Calculated properties

r²SCAN+rVV10 shifted to the HSE06 gap run on C8H5LiO4 (P21/c, no. 14) finished: long-wavelength index of refraction = 1.80, ε∞ = 3.25, refractive index at 589 nm = 1.86, birefringence Δn at long wavelengths = 0.438, birefringence at 589 nm = 0.497, Vd = 20
r²SCAN shifted to the HSE06 gap run on CsCdPdF5 (cesium cadmium palladium fluoride) (Imma, no. 74) finished: long-wavelength index of refraction = 1.60, ε∞ = 2.56, refractive index at 589 nm = 1.62, birefringence Δn at long wavelengths = 0.036, birefringence at 589 nm = 0.040, Vd = 43
r²SCAN shifted to the HSE06 gap run on Ge(SeO3)2 (P21/c, no. 14) finished: long-wavelength index of refraction = 1.83, ε∞ = 3.36, refractive index at 589 nm = 1.86, birefringence Δn at long wavelengths = 0.084, birefringence at 589 nm = 0.091, Vd = 40
r²SCAN shifted to the HSE06 gap run on BaPb(CO3)2 (C2/c, no. 15) finished: long-wavelength index of refraction = 1.77, ε∞ = 3.13, refractive index at 589 nm = 1.80, birefringence Δn at long wavelengths = 0.165, birefringence at 589 nm = 0.176, Vd = 41
r²SCAN+rVV10 shifted to the HSE06 gap run on SrHfS3 (R-3) finished: long-wavelength index of refraction = 2.38, ε∞ = 5.68, refractive index at 589 nm = 2.53, birefringence Δn at long wavelengths = 0.024, birefringence at 589 nm = 0.031, Vd = 12
r²SCAN shifted to the HSE06 gap+SOC run on KBiP4O12 (P21/c) finished: long-wavelength index of refraction = 1.69, ε∞ = 2.87, refractive index at 589 nm = 1.72, birefringence Δn at long wavelengths = 0.018, birefringence at 589 nm = 0.020, Vd = 44
r²SCAN+rVV10 shifted to the HSE06 gap run on CsLi2TeI (I4mm, no. 107) finished: long-wavelength index of refraction = 1.99, ε∞ = 3.95, refractive index at 589 nm = 2.07, birefringence Δn at long wavelengths = 0.005, birefringence at 589 nm = 0.010, Vd = 17
r²SCAN+rVV10 shifted to the HSE06 gap run on C16H13BrN4O4S (P-1, no. 2) finished: long-wavelength index of refraction = 1.98, ε∞ = 3.90, refractive index at 589 nm = 2.29, birefringence Δn at long wavelengths = 0.766, birefringence at 589 nm = 1.346, optical absorption edge at 1 μm⁻¹ (direct transitions only) = 2.44 eV